DFT results

compound & space group & functional & volume [Å³/atom] \\
\hline
rhombohedral HgCa2F6 & R-3m & r2SCAN+rVV10 & 14 \\